Calculated properties

compound; symmetry; case; theory; remark; result
half-Heusler ScAuSn; F4̄3m; barium replacing gold, in the growth that favours it most; r²SCAN with HSE06 band edges; -; "defect formation energy of the +1 charge state for E_F at the valence band edge 6.32 eV; defect formation energy of the 0 charge state for E_F at the valence band edge 6.41 eV"
Al₂SiTe; I4̄2d; silicon-on-tellurium antisite, in the growth that favours it most; r²SCAN+rVV10 with HSE06 band edges; -; "defect formation energy of the 0 charge state for E_F at the valence band edge 2.57 eV; defect formation energy of the -1 charge state for E_F at the valence band edge 2.67 eV; defect formation energy of the -2 charge state for E_F at the valence band edge 3.12 eV"
calcium scandium oxide; Fd3̄m; calcium vacancy, in the growth that favours it most; r²SCAN with HSE06 band edges; -; "defect formation energy of the +4 charge state for E_F at the valence band edge 0.27 eV; defect formation energy of the +3 charge state for E_F at the valence band edge 1.13 eV; defect formation energy of the +1 charge state for E_F at the valence band edge 3.53 eV; defect formation energy of the 0 charge state for E_F at the valence band edge 5.21 eV; defect formation energy of the -1 charge state for E_F at the valence band edge 5.51 eV; defect formation energy of the -2 charge state for E_F at the valence band edge 7.15 eV"
zincblende Ge₀.₅Si₀.₅; -; phosphorus replacing silicon, in the growth that favours it most; r²SCAN with HSE06 band edges; further charges may be stable; defect formation energy of the +1 charge state for E_F at the valence band edge 0.14 eV